Computed values

## ordered Ba₀.₅Sr₂.₅As₂ (C2/m)
r2SCAN+rVV10 results
electron effective mass along the a axis: 0.40 m₀
electron m* (∥ b): 0.51 m₀
electron mass parallel to the c-axis: 0.77 m₀